compound	symmetry	system	theory	remark	result
Ac$_{3}$O$_{4}$I	P4/mmm, tetragonal	neutral point defect Xe$_{\mathrm{i}}$, vs. pure elements, 32 atoms/cell	PBEsol	-	defect formation enthalpy ΔH$_{f}$ 4.0 eV
NbPt$_{3}$	I4/mmm, tetragonal	neutral point defect V$_{\mathrm{Pt}}$ (site 1 of 2), supercell size: 36 atoms	BEEF-vdW	-	electronic density of states near the Fermi level (within about 0.4 eV) 0.570 states/eV per atom
ZnIn$_{3}$AsTe$_{4}$	P1, triclinic	point defect Al$_{\mathrm{Zn}}$, 1/4 substitution	WC	doubtful: it includes the strain energy of another functional's geometry	energy of substitution 0.2 eV
V$_{7}$Ru	Im-3m, cubic	point defect Mn$_{\mathrm{V}}$ (next to 8 V), 1/28 substitution	PBEsol	-	energy of substitution -0.6 eV
BaAu2GeSn	P4/nmm	neutral Ba vacancy, 30-atom cell, from the pure elements	PBEsol	-	defect formation enthalpy ΔH$_{f}$ 3.8 eV
Mg$_{4}$PtSi$_{2}$ (11-20) surface	R-3m, rhombohedral	slab thickness = 8.8 Å	optB88-vdW	-	electronic density of states near the Fermi level (within about 0.2 eV) 0.432 states/eV per atom
Ta4MoS3Se7	Cm	As substituting for S (site 3 of 3), 1 in 9	r2SCAN	-	electronic density of states near the Fermi level (within about 0.4 eV) 0.522 states/eV per atom
stannite-type Cu$_{2}$ZnGeSe$_{4}$	-	point defect Sb$_{\mathrm{Zn}}$, 1/4 substitution	r2SCAN	-	theoretical ε(lowest unoccupied) − ε(highest occupied) 0.000 eV
Mg$_{5}$LaAg$_{4}$	P4/mmm, tetragonal	-	LDA	-	electronic density of states near the Fermi level (within about 0.4 eV) 0.434 states/eV per atom
Ga$_{7}$Al$_{7}$O$_{13}$F	R3, rhombohedral	-	PBEsol	-	electronic density of states near the Fermi level (within about 0.4 eV) 0.102 states/eV per atom
rock-salt YS	Fm-3m	(001) surface, 10.9 Å film	r2SCAN+SOC	-	electronic density of states near the Fermi level (within about 0.2 eV) 0.491 states/eV per atom
CaZnO$_{2}$ (10-10) surface	P3$_{1}$21, trigonal	slab thickness = 15.7 Å	EV93	-	electron affinity 1.9 eV
Sr3GeO	Pnma	-	PBEsol0	-	theoretical width of the largest electronic gap close to E$_{F}$ 1.527 eV; theoretical ε(lowest unoccupied) − ε(highest occupied) 1.527 eV
PdNi$_{6}$ (11-20) surface	R-3m, rhombohedral	slab thickness = 5.0 Å	r2SCAN	-	electronic density of states near the Fermi level (within about 0.2 eV) 0.915 states/eV per atom; spin polarization around the Fermi energy -59.25 %; largest atomic spin magnetic moment 1.021 Bohr magnetons
CsUAuTe$_{3}$ (110) surface	Cmcm, orthorhombic	slab thickness = 12.5 Å	PBEsol	-	surface energy γ 0.4 J m-2
Sr$_{2}$PdAg	P4/mmm, tetragonal	-	PBEsol	-	electronic density of states near the Fermi level (within about 0.2 eV) 0.501 states/eV per atom; average Fermi velocity 5.843 10⁵ m/s; G$_{VRH}$ 18.86 GPa; Hill Young's modulus E$_{H}$ 48.97 GPa; single-crystal elastic constant C11 67.05 GPa; single-crystal elastic constant C12 27.79 GPa
TaNbSbO$_{7}$F	Amm2, orthorhombic	-	HSE06	-	theoretical band gap 3.2 eV
Ta5Ru6Cu	Immm	(001) surface, 19.7 Å film	r2SCAN+D3(BJ)+SOC	-	electron work function 4.9 eV
CsNa$_{3}$La$_{2}$Ru$_{2}$O$_{12}$	P-4m2, tetragonal	-	N12	-	V/N 15 A^3/atom
SnSSe	-	point defect Bi$_{\mathrm{S}}$ in a sheet, 1/12 substitution	PBEsol	doubtful	IP 5.7 eV
Cs$_{2}$KRbTe$_{2}$Se$_{4}$	Cm, monoclinic	-	LDA	doubtful: it includes the strain energy of another functional's geometry	mixing enthalpy with respect to Cm Cs$_{2}$KRbTe$_{6}$ and Cm Cs$_{2}$KRbSe$_{6}$ -59.12 meV/atom
Hf$_{2}$ZnAl$_{3}$	R-3m, rhombohedral	-	LDA	-	V/N 16 A^3/atom
BaPdO$_{3}$ (10-10) surface	P6$_{3}$mc, hexagonal	slab thickness = 19.6 Å	r2SCAN	-	electron affinity 2.2 eV
Ta$_{2}$BP	P6$_{3}$/mmc, hexagonal	neutral point defect V$_{\mathrm{Ta}}$, supercell size: 32 atoms	HSE03	-	electronic density of states near the Fermi level (within about 0.4 eV) 0.279 states/eV per atom